Simulation summary

[r2SCAN meta-GGA] BaTaP2 [R-3m, #166]: lowest ω_opt(Γ) (< 0 if imaginary) = 77.56 cm⁻¹
[MACE-MPA-0 (machine-learned potential)] TiNb2C2 [Immm, #71] (remark: without LO-TO splitting): ω_max(Γ) = 646 cm⁻¹
[PET-MAD-S 1.6+D3(BJ) (machine-learned potential)] In7AlAs8 [F-43m]: V/N = 27.2 Å3/atom
[PET-MAD-S 1.6 (machine-learned potential)] SrLa3Al8 [P3m1]: lowest ω_opt(Γ) (< 0 if imaginary) = 74.33 cm⁻¹
[r2SCAN meta-GGA] Hf3ZrS8 [P2/m, #10]: theoretical lowest direct bandgap = 0.858 eV
[DFT (PBEsol)] Na3Ag3SbAs [R3m, #160] (remark: doubtful: the gap is so narrow that the bands may be crossed or inverted): theoretical bandgap energy = 0.07 eV
[rMS-RPBEl] WRu3Co2 [P-6m2, #187]: electronic density of states near the Fermi level (within about 0.2 eV) = 0.942 states/eV per atom, spin polarisation of the electronic states near the Fermi level = 3.38 %, largest local magnetic moment (spin contribution) = 1.399 μ_B
[GW (G₀W₀@r2SCAN)] InGa3NP2As [Pmm2, #25], +3% biaxial (001) strain at constant perpendicular cell length: theoretical lowest direct bandgap = 0.507 eV
[DFT (PBEsol)] BaAuSiGe2 [I4mm, #107]: bulk modulus B = 79 GPa
[TASK] Rb3AlH6 [Fm-3m, #225]: electron effective mass = 0.51 m_e
[DFT (PBEsol)] RbGaCl3 [C2/m]: ΔHf = -1.53 eV atom⁻¹
[HSE06 hybrid DFT] Sc2AlN3 [Immm, #71], +1.2% [010] uniaxial strain: V/N = 10.5 Å3/atom
[DFT (PBEsol)] RbZnP [P4/nmm, #129]: elastic stiffness coefficient c44 = 11.07 GPa, Poisson's ratio (Hill) = 0.210, speed of sound (longitudinal, polycrystalline) = 3.277 km/s, transverse sound velocity vt of the polycrystalline aggregate = 1.986 km/s, ΘD (elastic) = 227.3 K
[HSE06 hybrid DFT] Zn2SiO4 phase III: theoretical lowest direct bandgap = 4.709 eV [experiment: Zn2SiO4 (willemite, R-3): band gap = 5.4 eV]
[SevenNet-0 (machine-learned potential)] FeCo2PdN [P4/mmm, #123]: V/N = 10.7 Å3/atom
[MS2] half-Heusler CoNbSb: electronic density of states near the Fermi level (within about 0.2 eV) = 1.208 states/eV per atom, ⟨vF⟩ = 2.592 10⁵ m/s